hexagonal ZnPbTe2 (P63mc, No. 186), 2D slab, thickness of 3 layers
functional: HSE
remark: doubtful
EA: 4.0 eV

(010)-oriented monoclinic NbLaBa2O6 surface (C2/m, No. 12), film thickness 6.1 Å
functional: GGA-PBEsol
EA: 2.3 eV

(100)-oriented orthorhombic ordered ZnSe0.5Te0.5 surface (Pmn21, No. 31), film thickness 8.3 Å
functional: GGA-PBEsol
EA: 3.5 eV

(11-20)-oriented hexagonal SnNaP surface (P63mc, No. 186), film thickness 5.9 Å
functional: GGA-PBEsol
EA: 2.9 eV

(010)-oriented monoclinic SnGe2N4 surface (P21/m, No. 11), film thickness 8.0 Å
functional: HSE06@PBE
EA: 5.3 eV

(100)-oriented PbFCl-type zirconium oxysulfide surface, film thickness 9.0 Å
functional: DFT-LDA
EA: 4.7 eV

MgPbSeTe (R3m), (11-20) surface, 8.5 Å film
functional: r²SCAN
EA: 3.4 eV

(001)-oriented rock-salt scandium nitride surface (Fm-3m, No. 225), film thickness 6.8 Å
functional: WC
EA: 3.4 eV